Calculated properties

Compound, Symmetry, Method, Remark, Enthalpy of mixing ΔH_mix from the I4/m end members RhPt4 and IrPt4 [meV atom⁻¹]
Ir2RhPt12, I4/m, DFT-LDA, doubtful: it includes the strain energy of another functional's geometry, -1.341